Calculated properties

Crystal  Symmetry  Case  Theory  Remark  Calculated band gap [eV]  experiment
stannite-type copper zinc germanium sulfide  -  ε_[001] = +1.6%, uniaxial  HISS  -  2.38  unstrained Cu2ZnGeS4 (stannite, I-42m): band gap = 2.25 eV (300 K, direct)
aluminum gallium sulfide (AlGaS5)  I-4, tetragonal  -  HSE  -  2.84  -
LiTl4Br3I2  C2/m  -  HSE  -  3.27  -
zinc hafnium oxide (Zn2HfO4)  Pbam, orthorhombic  -  HSE  -  4.39  -
intermetallic TaNbCu3Al3  P4mm, tetragonal  -  mBEEF  -  0.00  -
InCrO2  R-3m  +1% biaxial strain in the (11-20) plane  HSE  doubtful  0.63  -
ordered VPtS3Te0.5Se0.5  Cm, monoclinic  -  rVV10  -  0.00  -
VCu2  Cmcm  -  HSE  -  0.00  -
BrCd3Cl2Sb  Pm, monoclinic  -  evGW@r2SCAN  -  1.48  -
GeSnS3Te  P3m1  -  HSE06+D3(BJ)  -  0.00  -
lead dioxide  C2/m, monoclinic  ε_[010] = +3%, uniaxial  rev-vdW-DF2  -  0.00  unstrained PbO2 (β, P42/mnm): optical gap = 1.7 eV
Al2In4N5P  P3m1, trigonal  -  HSE  -  0.00  -
Ba2CaS3  Immm  on the lattice of Ba2SrS3  v2-sregTM  -  2.31  -
trigonal lithium niobate  -  (11-20) plane strained biaxially by +0.5%  LDA  -  3.59  unstrained LiNbO3 (R3c): optical gap = 3.72 eV (single crystal, nominally pure, congruent composition (Li-deficient), optical transmission edge)
thallium aluminum sulfide (TlAlS2)  I-4m2, tetragonal  at the lattice parameters of KAlS2  revTPSS  -  1.66  -
MgAgAuGeS4  I-4  -  HSE  -  1.88  -